Formula; Space group; Case; Method; Remark; Result
hexagonal SnPtMg₂; P6₃/mmc; -; HSE06; -; V/N 19 Å^3/atom
rhombohedral SiSbH; R3m; -; r²SCAN+rVV10; -; V/N 23 Å^3/atom
monoclinic Sn₄Cu₂Ni; C2/m; uniaxial strain ε = +1% along [001]; LDA; -; V/N 18 Å^3/atom
B2 RuTi; Pm-3m; -; LDA; -; "density of states within about 0.2 eV of the Fermi energy 0.271 states/eV per atom; mean Fermi velocity ⟨vF⟩ 7.033 10⁵ m/s"
rhombohedral GaBAs₂; R3m; external pressure of 7.5 GPa; AM05; -; minimum optical phonon frequency ω_min at the Γ point (imaginary modes negative) 76.34 1/cm
rhombohedral Bi₃GaAl₂Rb₃H₃; R3; uniaxial strain ε = +3% along [1-100]; r2SCAN; -; "strain-induced change in total energy 3.643 meV atom⁻¹; axial stress under uniaxial loading (tensile positive) 1.372 GPa"
FeCd2; Cmcm; -; HSE06; -; total magnetic moment per atom 1.0 μB/atom
Hf5TiMo2Ga4; Cm; -; vdW-DF2; -; density of states within about 0.4 eV of the Fermi energy 0.494 states/eV per atom
monoclinic GaNaAs; C2/m; external pressure of 3 GPa; HSE12; -; calculated energy gap 1.1 eV
rhombohedral Al₄GaN₃As₂; R3m; -; HSE06; -; calculated energy gap 0.0 eV
tetragonal CuAuPd; I4mm; -; SevenNet-l3i5 (machine-learned potential); -; minimum optical phonon frequency ω_min at the Γ point (imaginary modes negative) 106.9 1/cm
orthorhombic GaInPAs; Pmm2; -; PET-OMAD-S (machine-learned potential); -; Debye temperature ΘD from the average sound velocity 290.9 K
tetragonal Sn₂YMg; P4/mmm; -; HISS; without LO-TO splitting; ω_max(Γ) 212 1/cm
cubic Pt₇Ir; Fm-3m; -; r2SCAN; -; electrical resistivity at 300 K 15 μΩ cm
ScTaO4; I-4m2; -0.75% uniaxial strain along [001]; r2SCAN; without LO-TO splitting; ω_max(Γ) 689 1/cm
CoPdNi4; P2/m; -; PET-OMat-S (machine-learned potential); -; "highest Γ-point phonon frequency of the simulation cell 281.3 1/cm; alloy formation enthalpy from the I4/mmm parent compounds CoNi₂ and PdNi₂ 28.23 meV atom⁻¹"
AlGa3P2N2; I4/mmm; -; GAM; -; V/N 13 Å^3/atom
monoclinic GaAl₂Cu₆Mg₃; C2/m; -; PBEsol; -; "isotropic aggregate VP 5.246 km s⁻¹; aggregate shear-wave velocity VS 2.778 km s⁻¹; Debye temperature ΘD from the average sound velocity 385.7 K"
tetragonal GaPtCoTi; I-4m2; external pressure of 8 GPa; PBEsol; -; minimum optical phonon frequency ω_min at the Γ point (imaginary modes negative) 143.2 1/cm
osbornite (titanium nitride); -; shear strain of +3.6% between the [001] and [110] directions; PBEsol+DMFT; -; "largest long-lived d-shell local moment in the paramagnetic state 0.075 μ_B; maximum instantaneous local moment of a d shell 1.428 μ_B; m*/m_band 1.183"
monoclinic Al₅Ta; Cm; -; LDA (VWN); -; density of states within about 0.2 eV of the Fermi energy 0.377 states/eV per atom
trigonal BiHgCsF₆; P312; -; HSE06; -; bulk modulus K 20 GPa
cubic Ag₃AsSe₄; P-43m; -; PBEsol; without LO-TO splitting; ω_max(Γ) 220 1/cm
In4AuSb5; Imm2; -; MACE-MPA-0 (machine-learned potential); -; V/N 35 Å^3/atom
monoclinic InAg₂; C2/m; fixed Mg₂In cell; HSE06; -; density of states within about 0.2 eV of the Fermi energy 0.295 states/eV per atom
RbSrH2F; P4/mmm; -; LDA; -; bulk modulus K 31 GPa
cubic Al₈P₇As; F-43m; -; PET-MAD-S 1.6+D3(BJ) (machine-learned potential); -; enthalpy of formation -0.7 eV per atom
SnSi11; Pmm2; -; PBEsol; -; V/N 21 Å^3/atom
tetragonal ZnMgGeSe₄; I-4; -; PBEsol; -; Debye temperature ΘD from the average sound velocity 238.6 K
monoclinic Ca₄I₅Cl₃; Cm; -; r²SCAN+rVV10; -; enthalpy of formation -2.4 eV per atom
InAlSb2; P-4m2; at 2 GPa; r2SCAN; -; V/N 31 Å^3/atom
tetragonal PbSr₄O₅; I4; -; HSE06; -; calculated Eg (direct) 4.075 eV